Calculated properties

An In atom (bonded to 5 O; 3.74 Å from the defect) at an O vacancy holding one H (charge +1; as H on metal; the missing O was bonded to 3 Ga; nearest metals Ga at 1.6 Å, Ga at 2.1 Å, Ga at 2.7 Å, Ga at 2.8 Å and In at 3.3 Å) in amorphous InGaZnO4 (cooled at 3 K/ps) was studied in r²SCAN (remark: not checked against measurements; a learned potential made the glass; includes a lasting rearrangement of the glass; without the cell's charged background, about 0.2 eV higher per unit of positive charge; with the core hole its sign may differ), where its ΔEB(In 1s, initial state) with respect to the pristine-film In average equals 0.22 eV and its ΔEB(In 1s, initial state) with respect to the same site in the defect-free cell equals -0.28 eV.